Compound; Space group; System; Theory; Result
Al₈PtCoMo₂; R3; (101̄0)-plane biaxial strain: -3%; r²SCAN; "density of states N(E) averaged over approximately EF ± 0.4 eV 0.321 states/eV per atom; average of the two in-plane principal stresses (tension taken as positive) -9.527 GPa"
CrMo₄Si₃; I4/mcm; (100)-plane biaxial strain: -0.5%; GGA-PBEsol; "density of states N(E) averaged over approximately EF ± 0.4 eV 0.689 states/eV per atom; energy difference ΔE with respect to the unstrained lattice 0.999 meV/atom; average of the two in-plane principal stresses (tension taken as positive) -2.352 GPa"